{"formula": "calcium gallium arsenide Ca5Ga2As6", "sg": "Pbam, No. 55", "xc": "r2SCAN with HSE06 band edges", "p-type doping limit above the VBM [eV]": -0.77, "n-type doping limit below the CBM [eV]": -0.34}
{"formula": "Mg8IrAu2", "sg": "C2/m", "case": "(100) surface, ending in MgAu over Mg", "xc": "r2SCAN", "Au surface-atom displacement along the outward normal, referenced to the slab center [Å]": -0.25, "Mg surface-atom displacement along the outward normal, referenced to the slab center [Å]": -0.23}